Computed values

WC run on ordered Ba0.5Sr0.5TiO3 [I4mm, tetragonal] (remark: doubtful: it includes the strain energy of another functional's geometry) finished: energy of mixing from BaTiO3 and SrTiO3 in the P4mm structure = 8.425 meV/atom